amorphous oxide with a metal composition of In:Ga:Zn = 3:2:1, O atom (bonded to 1 In and 2 Ga; 3.03 Å from the defect) at an O vacancy holding two H (charge +2; as one H on metal and a hydroxyl; the missing O was bonded to 1 In, 1 Ga and 1 Zn; nearest metals Zn at 1.9 Å, Ga at 1.9 Å, In at 2.3 Å, Ga at 3.3 Å and In at 3.7 Å) / r2SCAN (remark: not checked against measurements; a learned potential made the glass; without the cell's charged background, about 0.2 eV higher per unit of positive charge; with the core hole its sign may differ) / ΔE_B(O 1s, initial state) with respect to the pristine-film O average: 0.48 eV / initial-state chemical shift of the O 1s XPS binding energy from the same atom's defect-free value: 0.18 eV
conversion of aqueous [Bi(C₅H₇O₂)(H₂O)₆]²⁺ to [Bi(C₅H₇O₂)(OH)(H₂O)₂]⁺ and H⁺ accompanied by loss of 3 H₂O molecules, ligand, in any protonation state: acetylacetonate / ωB97M-V/SMD//B3LYP-D4 with no outer waters and a literature proton hydration energy (remark: this method missed its lab check; the method's mean absolute error on like measurements is 4.1 log units) / acid dissociation constant (pKa) at 25 °C: -3.0 / standard Gibbs free energy of reaction at 25 °C: -17.0 kJ/mol
tetragonal P4mm PbTiO₃(001) ferroelectric capacitor with Cr(001) electrodes under short-circuit boundary conditions, 16 cation planes thick, ending in TiO2 below and PbO above, bcc Cr strained to fit the film, abrupt single-domain model, polarized away from the top interface, planes counted from the interface that the polarization points away from / r2SCAN+rVV10 (remark: not checked against measurements) / DOS at the Fermi level in cation layer 13: 0.0082 per eV per cation / DOS at the Fermi level in cation layer 14: 0.58 per eV per cation / DOS at the Fermi level in cation layer 15: 0.083 per eV per cation / DOS at the Fermi level in cation layer 16: 0.41 per eV per cation
GaSb:Ge (F-43m, N_Ge = 5.5×10²⁰ cm⁻³, 3.12% of Ga sites), periodically arranged neutral impurities, cell dimensions from r2SCAN+rVV10 for the undoped crystal, no spin-orbit interaction / TASK on r2SCAN geometries (remark: the same calculation in HSE06 missed its lab check; the sampled k-points may miss some valleys) / upward shift of the absorption onset energy (pristine host, same electron density, uniform neutralising background): 0.597 eV / electron optical effective mass (undoped host, same electron concentration, jellium background): 0.175 mₑ / Drude plasma frequency of the pristine host with the same electron concentration and a uniform compensating background: 2.08 eV
α-cristobalite SiO₂(101) surface with 4.9 single silanol groups per nm², band of the Si-O stretch of O bonded to Mg and Si (the higher in wavenumber of 2 such; one mode per cell) at the reacting site before the step Mg-O-H* + Hf(NMe2)4 → Mg-O-Hf(NMe2)3* + HNMe2 (earlier: MgCp2 binds at O-H and loses Cp as CpH, then H2O replaces the grafted group's Cp with OH, releasing CpH), 1.6 nm² per periodic cell / PBEsol (remark: not checked against measurements; other bonds also changed, which the equation doesn't show) / IR band intensity per simulation cell (electric field along the surface normal): 250 km/mol
Si₂Ti (space group Cmcm), vacancy-mediated Pt diffusion, replacing titanium, paired with a titanium vacancy, with a < c < b / RPBE on r2SCAN geometries (remark: the same calculation in r2SCAN missed its lab check) / extrinsic diffusion activation energy (fixed vacancy concentration): 3.41 eV
gaseous Si(OH)3(OEt), name: ethoxytrihydroxysilane / G0W0@ωB97X-D3(BJ)//ωB97X-D3(BJ) / vertical ionization energy from occupied level 7 (counted from the HOMO, degenerate levels as one): 13.7 eV / vertical ionization energy from occupied level 8 (counted from the HOMO, degenerate levels as one): 14.0 eV / vertical ionization energy from occupied level 9 (counted from the HOMO, degenerate levels as one): 14.2 eV / vertical ionization energy from occupied level 10 (counted from the HOMO, degenerate levels as one): 15.1 eV / vertical ionization energy from occupied level 11 (counted from the HOMO, degenerate levels as one): 16.2 eV / vertical ionization energy from occupied level 12 (counted from the HOMO, degenerate levels as one): 16.7 eV
zinc-blende InP, Fe substitutional on In, charge -1, spin 2, about D2d symmetry, nucleus: P with 1 Fe at 2.43 Å and 3 In at 2.54 to 2.55 Å, 2.43 Å from the atom with the most spin, mean of 4 alike / HSE06 (remark: the isotropic part lacks core polarization) / ³¹P A-tensor principal component of least magnitude: 22.0 MHz / ³¹P hyperfine parameter A_yy (principal value of intermediate magnitude): 22.6 MHz / ³¹P HFC A_zz (principal value of largest magnitude): 25.6 MHz
rutile O₂Sn (space group P4₂/mnm), Ta substitutional on Sn adjacent to a Zn substitutional on Sn, global-minimum configuration found for each charge state / HSE06 (remark: not checked against measurements) / relaxation volume of the defect with charge 0: 0.3 Å^3
rutile GeO2 (space group P42/mnm), Pt on Ge's site / HSE06 (remark: spin-orbit coupling matters here, and is left out; less sure for a partly filled d or f shell; the host's gap may be too narrow) / (+/0) defect level above the top of the valence band: 0.50 eV / (+/0) defect level below the bottom of the conduction band: 3.28 eV
otherwise H-covered Ge(001)-2×1, reaction Ga(C2H5)2* → GaH(C2H5)* + C2H4(g) (β-hydride elimination; the group's β H atom goes to the Ga atom that bore the alkyl) at the two atoms of one dimer (Ge-Ga(C2H5)2 and Ge-H), 2.56 nm² cell / r2SCAN+rVV10 / zero-point energy difference between transition state and initial state: -0.12 eV / ZPE correction to the reaction energy, with separated products as the final state: -0.20 eV
Sb_3/ZrN(100) (clean surface), minimum-energy configuration found, non-reacted with the surface / RPBE (remark: the same calculation in r2SCAN+rVV10 missed its lab check; the program warned about an electronic state) / binding energy of one atom to the rest of the adsorbed cluster, relative to an isolated adatom (positive if bound): 0.31 eV